Calculated properties

Within RPBE, Ru in Fm-3m (in biaxial tension in (110), equal strains in the plane, free along its normal) is found to have an average in-plane true stress at 0.8% biaxial strain of 4.84 GPa and an average in-plane true stress at 2% biaxial strain of 11.4 GPa.